Simulation summary

Task: estimate the r2SCAN on HSE06 geometries result for a Co substitutional on Ti (Co_Ti) in tetragonal SrTiO3 (I4/mcm, tetragonal) (charge -1, spin 2, about C1 symmetry, nucleus: O with 1 Co at 1.85 Å, 1 Ti at 2.05 Å and 3 Sr at 2.64 to 2.78 Å, 1.85 Å from the atom with the most spin) (remark: the ground state is unsure; some of the distortion may be the host's own; in a test radical the isotropic part was over 25% off the all-electron value).
Answer: isotropic ¹⁷O hyperfine coupling a -22.5 MHz and axial ¹⁷O hyperfine coupling b (A∥ = a + 2b) -1.38 MHz